According to DFT-r2SCAN, the (011) twin boundary in monoclinic HfO2 with Al substituted on a Hf site (substitutional on Hf, 2.2 Å off the boundary plane, supercell charge -1, area per solute 1.13 nm²) (remark: not checked against measurements; no finite-size charge correction; the two grains differ in potential) has a solute segregation energy, referenced to a substitutional site in bulk HfO2 (negative values favour segregation) of -0.52 eV.

At the DFT-PBEsol level, the band of the bend of OH bonded to Si (mixed with the Si-O stretch of OH bonded to Si; motion of the slab's own bonds; the lower in wavenumber of 2 such; 3 modes per cell) at the reacting site after the step O-HfCl3* + glycol → O-HfCl2(OCH2CH2OH)* + HCl (earlier: HfCl4 binds at O-H and loses Cl as HCl) on α-cristobalite SiO2(101) with 4.9 single silanols per nm² (1.6 nm² cell) (remark: not checked against measurements; another conformer than in r2SCAN+rVV10; the product may have lower forms; rough, from few k-points) shows an IIR per cell (in-plane, x + y) of 230 km/mol.

According to HSE06 ΔSCF on r2SCAN+rVV10 geometries, a surface Si atom (bonded to O and 2 Si, and to O of the adsorbate; 1.4 Å below the adsorbate-free surface's top heavy atom) beside reacted MoO2Cl2 (split into Cl2MoO (on O) and O (on Si)) on fully OH-functionalized Si(111), one OH per top-layer atom (at a coverage of 0.87/nm²) (remark: its lab check passed, but had no case like this; an idealized termination; other products may be lower) has a Si 2p3/2 binding energy (referenced to the vacuum level of the adsorbate-free surface, calibrated to one measured line) of 105.27 eV and a Si 2p3/2 BE shift from the substrate signal of 1.48 eV.